YPd2Ge2 [I4/mmm, no. 139] by PBEsol, Reuss's bound at 300 K -> Reuss lower bound on the bulk modulus at T = 300 K from GGA-PBEsol 116.9 GPa
B20 AuBe by DFT-PBEsol -> lowest principal resistivity ρ_min at 300 K (phonon scattering only) 22.90 micro-ohm cm, maximum-to-minimum directional resistivity ratio 1.00, phonon contribution to the electrical resistivity at 77 K (Ziman formula) 2.97 micro-ohm cm, phonon-limited (1/ρ)(dρ/dT) at T = 300 K 0.40 % per K, τ_Drude(300 K) 8.5 fs, PBEsol plasma energy 5.00 eV
Ca2Nb2O7 [Cc, no. 9] by r2SCAN, of the electrons alone, at long wavelengths -> RI 2.214, double refraction 0.015; vs expt.: Ca2Nb2O7 (P21): refractive index 2.16 (single crystal, middle principal value)
SrZnGaP2 [R-3m] by DFT-r2SCAN -> mh* along the heaviest direction 0.661 m₀, energy separation between the highest and second-highest valence bands at the VBM k-point 0.59 eV, larger of the average electron and hole effective masses 0.37 m₀